We ran DFT-r2SCAN on Pb4FeSb6S14 (space group P21/c) and found that its nearest-neighbour Fe–S distance is 2.37 Å, its nearest-neighbour Sb–S distance is 2.45 Å and its nearest-neighbour Pb–S distance is 2.89 Å. We ran r2SCAN+rVV10 on Ni2MgCa3 (space group #12) and found that its shortest Ni–Ni distance is 2.32 Å, its nearest-neighbour Mg–Ni distance is 2.60 Å and its nearest-neighbour Ca–Ni distance is 2.82 Å. We ran r2SCAN+U on NpFr2F6 (space group #164) and found that its nearest-neighbour Np–F distance is 2.17 Å and its nearest-neighbour Fr–F distance is 3.14 Å. When C15 Laves phase Ir2Ce is calculated with DFT-r2SCAN, the shortest Ir–Ir distance is 2.68 Å and the nearest-neighbour Ce–Ir distance is 3.14 Å. We ran r2SCAN+U on PuY3Rb3O8 (space group #166) and found that its nearest-neighbour Pu–O distance is 2.25 Å, its nearest-neighbour Y–O distance is 2.31 Å and its nearest-neighbour Rb–O distance is 2.95 Å. When AuNa3Cl6 (space group #14) is calculated with r2SCAN+rVV10, the nearest-neighbour Au–Cl distance is 2.30 Å and the nearest-neighbour Na–Cl distance is 2.73 Å. We ran DFT-r2SCAN on IrLaSi3 (space group #107) and found that its nearest-neighbour Ir–Si distance is 2.39 Å and its nearest-neighbour La–Si distance is 3.15 Å. We ran r2SCAN+rVV10 on SrLiSb (space group #62) and found that its nearest-neighbour Li–Sb distance is 2.84 Å and its nearest-neighbour Li–Sr distance is 3.29 Å. We ran DFT-r2SCAN on Pd2Co (space group #71) and found that its shortest Pd–Pd distance is 2.65 Å and its nearest-neighbour Co–Pd distance is 2.66 Å. We ran r2SCAN+rVV10 on P2S5 (space group C2/c) and found that its nearest-neighbour P–S distance is 1.91 Å. We ran DFT-r2SCAN on Li2CdP4O12 (space group Pnma) and found that its nearest-neighbour P–O distance is 1.47 Å, its nearest-neighbour Li–O distance is 2.00 Å and its nearest-neighbour Cd–O distance is 2.19 Å. When In2Li2GeS6 (space group #9) is calculated with DFT-r2SCAN, the nearest-neighbour Ge–S distance is 2.19 Å, the nearest-neighbour In–S distance is 2.48 Å and the nearest-neighbour Li–S distance is 2.51 Å. We ran DFT-r2SCAN on ReAg6F12 (space group #148) and found that its nearest-neighbour Re–F distance is 1.92 Å and its nearest-neighbour Ag–F distance is 2.19 Å. We ran DFT-r2SCAN on Y3CeLi4Se8 (space group #166) and found that its nearest-neighbour Li–Se distance is 2.81 Å, its nearest-neighbour Y–Se distance is 2.87 Å and its nearest-neighbour Ce–Se distance is 2.94 Å. When BaYAgTe3 (space group P21/m) is calculated with r2SCAN+rVV10, the nearest-neighbour Ag–Te distance is 2.84 Å, the nearest-neighbour Y–Te distance is 3.05 Å and the nearest-neighbour Ba–Te distance is 3.47 Å. When PdLaAsO (space group #129) is calculated with DFT-r2SCAN, the nearest-neighbour La–O distance is 2.41 Å and the nearest-neighbour Pd–As distance is 2.49 Å. When Ni8TiY3 (space group #160) is calculated with DFT-r2SCAN, the shortest Ni–Ni distance is 2.42 Å, the nearest-neighbour Ti–Ni distance is 2.77 Å and the nearest-neighbour Y–Ni distance is 2.79 Å. We ran DFT-r2SCAN on Al2Zn9La3 (space group #71) and found that its shortest Zn–Zn distance is 2.50 Å, its nearest-neighbour Zn–Al distance is 2.62 Å and its nearest-neighbour La–Zn distance is 3.11 Å. When TlMgVBr6 (space group C2) is calculated with r2SCAN+U+rVV10, the nearest-neighbour V–Br distance is 2.53 Å, the nearest-neighbour Mg–Br distance is 2.65 Å and the nearest-neighbour Tl–Br distance is 3.23 Å. When CsCl-type RbBr is calculated with r2SCAN+rVV10, the nearest-neighbour Rb–Br distance is 3.53 Å. When TiSc3Li3Te8 (space group #166) is calculated with r2SCAN+rVV10, the nearest-neighbour Ti–Te distance is 2.83 Å, the nearest-neighbour Sc–Te distance is 2.91 Å and the nearest-neighbour Li–Te distance is 2.94 Å. We ran DFT-r2SCAN on Hf3Pd4In2 (space group P-3m1) and found that its nearest-neighbour Pd–In distance is 2.74 Å and its nearest-neighbour Hf–Pd distance is 2.76 Å. We ran DFT-r2SCAN on Sc4IrAl12 (space group Im-3m) and found that its nearest-neighbour Ir–Al distance is 2.41 Å, its shortest Al–Al distance is 2.74 Å and its nearest-neighbour Sc–Al distance is 2.96 Å. When ZrMnO3 (space group #148) is calculated with r2SCAN+U, the nearest-neighbour Zr–O distance is 2.04 Å and the nearest-neighbour Mn–O distance is 2.15 Å. We ran r2SCAN+U+rVV10 on LiBiMnCl6 (space group P-31c) and found that its nearest-neighbour Mn–Cl distance is 2.54 Å, its nearest-neighbour Li–Cl distance is 2.63 Å and its nearest-neighbour Bi–Cl distance is 2.72 Å. We ran DFT-r2SCAN on NbCaLi2F8 (space group #82) and found that its nearest-neighbour Li–F distance is 1.88 Å, its nearest-neighbour Nb–F distance is 2.09 Å and its nearest-neighbour Ca–F distance is 2.31 Å. We ran r2SCAN+U on NaVMo2O8 (space group C2/m) and found that its nearest-neighbour Mo–O distance is 1.71 Å, its nearest-neighbour V–O distance is 1.99 Å and its nearest-neighbour Na–O distance is 2.43 Å. When MnCaF4 (space group #140) is calculated with r2SCAN+U, the nearest-neighbour Mn–F distance is 2.12 Å and the nearest-neighbour Ca–F distance is 2.33 Å. When Ni4AlSi (space group Pmc21) is calculated with DFT-r2SCAN, the nearest-neighbour Ni–Si distance is 2.29 Å and the nearest-neighbour Ni–Al distance is 2.39 Å. When CuNa3Rb2As2 (space group #194) is calculated with r2SCAN+rVV10, the nearest-neighbour Cu–As distance is 2.26 Å, the nearest-neighbour Na–Cu distance is 3.01 Å, the nearest-neighbour Na–As distance is 3.05 Å and the nearest-neighbour Rb–As distance is 3.42 Å. We ran DFT-r2SCAN on Ni8Ge (space group I4/mmm) and found that its shortest Ni–Ni distance is 2.44 Å and its nearest-neighbour Ni–Ge distance is 2.49 Å. When InSrN (space group #129) is calculated with DFT-r2SCAN, the nearest-neighbour In–N distance is 2.07 Å and the nearest-neighbour Sr–N distance is 2.55 Å.